Computed values

TiVB3 (Cmcm) / r2SCAN meta-GGA / reflectivity (450 nm): 50 % / reflectivity (550 nm): 53 % / reflectivity (633 nm): 54 % / reflectivity (650 nm): 54 %